{"formula": "Ge2STe", "sg": "R3m, no. 160", "case": "at 6 GPa", "xc": "LDA", "remark": "without LO-TO splitting", "highest optical phonon frequency at Γ [cm^-1]": 204}